Simulation summary

| Crystal | Symmetry | Case | Method | Remark | Result |
|---|---|---|---|---|---|
| Pb4C3Ge | P-4m2 | - | r2SCAN | - | formation enthalpy 1.18 eV/atom |
| ordered Ga0.2Al0.8P0.8As0.2 | R3m | at 8 GPa | r2SCAN | - | a-axis length 3.798 Å; c-axis length 46.52 Å; ρ_calc 3.228 g/cc; average nearest-neighbor distance 2.316 Å; minimum distance from P to its nearest neighbors 2.308 Å; longest P–neighbour distance in the first coordination sphere 2.319 Å |
| CdI2-type cobalt bromide | - | - | rVV10 | - | net magnetization 1.00 μB per atom |
| ordered ZrNCl0.5Br0.5 | Pmm2 | +1.6% biaxial strain in the (001) plane | PBE+D3(BJ) | - | atomic volume 20.8 Å³ per atom |
| VHf2AlO8 | I-4 | +1.2% biaxial strain in the (001) plane | PBE | - | E_strain 4.160 meV atom⁻¹; average in-plane stress (tensile positive) 5.210 GPa |
| GaBCO | - | two-dimensional crystal, on the lattice of AlBCO | LDA | doubtful | electron affinity χ 5.31 eV |
| HfSiC2 | P6_3mc | - | r2SCAN | without LO-TO splitting | highest Γ-point phonon frequency 857 cm⁻¹ |
| ordered CdS0.5Te0.5 | P3m1 | +4.5% biaxial strain in the (0001) plane | PBEsol | - | calculated band gap 0.17 eV |
| CoAl7 | P2/m | - | PBE | - | calculated band gap 0.00 eV |
| Ni2Ru3Co3 | Pmm2 | - | PET-OMat-S (machine-learned potential) | - | formation enthalpy 0.13 eV/atom |
| LiCrTe2 | P-3m1 | - | PET-OMat-S (machine-learned potential) | without LO-TO splitting | highest Γ-point phonon frequency 247 cm⁻¹ |
| CoIrSc2O6 | P4mm | - | rev-vdW-DF2 | - | net magnetization 0.04 μB per atom |